r²SCAN on r²SCAN+rVV10 geometries gives an F atom (bonded to 2 Hf of the surface; one of 3 alike) of reacted NF3 (split into N (on O) and 3 × F (on Hf)) on bare (001) surface of monoclinic HfO2 (adsorbed at a surface density of 0.95 × 10¹⁴ per cm²) (remark: the surface is metastable, as it has a lower form; other products may be lower) a Bader charge on F in the ground state of -0.74 e, a Bader atomic charge q(F) in the core-hole final state, hole charge counted of 0.00 e, a Bader electrons gained by the adsorbate upon core-hole creation (overestimates the charge transfer) of 0.22 and a range of initial-state F 1s core-level shifts among like atoms (max − min) of 0.06 eV.